{"compound": "ZrTaS4", "space_group": "P2/m", "method": "r2SCAN+rVV10", "bulk modulus B_0 [GPa]": 44}
{"compound": "Zr4PTe5", "space_group": "C2/m", "method": "r2SCAN+rVV10", "C11 [GPa]": 130, "C12 [GPa]": 17.9, "C13 [GPa]": 18.5, "C22 [GPa]": 125, "C23 [GPa]": 45.2, "C33 [GPa]": 113}
{"compound": "La4CoPdI2", "space_group": "P2/m", "method": "r2SCAN+rVV10", "V/N [Å^3/atom]": 31.3}
{"compound": "strontium selenate", "space_group": "I41/a", "method": "r²SCAN", "ratio of bulk modulus to shear modulus": 2.17, "longitudinal acoustic velocity [km s⁻¹]": 5.21, "transverse elastic wave velocity v_t [km s⁻¹]": 2.78, "mean sound speed [km s⁻¹]": 3.11, "Debye temperature θ_D [K]": 385, "glass limit of κ_lat [W/m·K]": 1.0}
{"compound": "Y3Ni2Ag", "space_group": "P4/mmm", "method": "r²SCAN", "colour parameter L*": 71, "CIELAB a* (+ red, − green)": 2, "yellowness (b*)": 3, "C*": 4}
{"compound": "CsLaTeBr2", "space_group": "Cmcm", "method": "HSE", "theoretical energy gap [eV]": 1.79}
{"compound": "Sr2NiCu", "space_group": "R3m", "method": "r2SCAN+rVV10", "C11 [GPa]": 65.2, "C12 [GPa]": 25.5, "C13 [GPa]": 10.9, "C33 [GPa]": 38.6, "C44 [GPa]": 5.5, "C14 [GPa]": 2.2}
{"compound": "C16H16BLiO20", "space_group": "I-4", "method": "r2SCAN+rVV10", "H 1s orbital occupancy per atom": 0.7, "mean energy of the filled hydrogen 1s states measured from the valence band edge [eV]": -4.61, "B 2p orbital occupancy per atom": 1.1, "mean energy of the filled boron 2p states measured from the valence band edge [eV]": -7.36, "C 2p orbital occupancy per atom": 2.3, "mean energy of the filled carbon 2p states measured from the valence band edge [eV]": -5.39}
{"compound": "Sc3RuGa3Sn2", "space_group": "P-62m", "method": "r²SCAN", "unscreened Drude plasma frequency ħω_p [eV]": 2.02, "lowest bare plasma energy over all polarisations [eV]": 1.76, "lowest plasmon frequency [eV]": 14.79, "opaque-surface solar absorptance α_sol [%]": 48, "fraction of daylight transmitted by a 10-nm-thick film [%]": 20, "width of the hyperbolic frequency range [eV]": 0.00}
{"compound": "Sr2Rh3IrSn4", "space_group": "P-4m2", "method": "r²SCAN", "V/N [Å^3/atom]": 22.2}
{"compound": "LiAcOTe", "space_group": "P4/nmm", "method": "r2SCAN shifted to the HSE06 gap + SOC", "n_⊥c (λ = 589 nm)": 2.47, "refractive index along the c axis at 589 nm": 2.40}
{"compound": "Pt2CuAl", "space_group": "P4/mmm", "method": "r²SCAN", "density of states at the Fermi energy [per eV per atom]": 0.18}
{"compound": "C12H16Cl2O3S", "space_group": "P-1", "method": "r2SCAN+rVV10", "V/N [Å^3/atom]": 9.9}
{"compound": "Fe(CO3)(O2)", "space_group": "P1", "method": "r2SCAN+U+rVV10", "zz component of the Fe electric-field-gradient tensor in its principal axis system [×10²¹ V/m²]": -4.86, "electric field gradient asymmetry η at the iron nucleus": 0.56, "zz component of the C electric-field-gradient tensor in its principal axis system [×10²¹ V/m²]": 2.74, "electric field gradient asymmetry η at the carbon nucleus": 0.34}
{"compound": "Mg2Rh4Si3", "space_group": "Cmce", "method": "r²SCAN", "Rh 4d orbital occupancy per atom": 8.6, "E_F-referenced center of mass of the occupied Rh 4d partial DOS [eV]": -3.03, "Si 3p orbital occupancy per atom": 2.9, "E_F-referenced center of mass of the occupied Si 3p partial DOS [eV]": -4.38}
{"compound": "Sr3Zn9In2", "space_group": "Immm", "method": "r²SCAN", "average atomic basin volume of strontium from Bader analysis [Å^3]": 19.0, "average atomic basin volume of zinc from Bader analysis [Å^3]": 20.9, "average atomic basin volume of indium from Bader analysis [Å^3]": 25.4}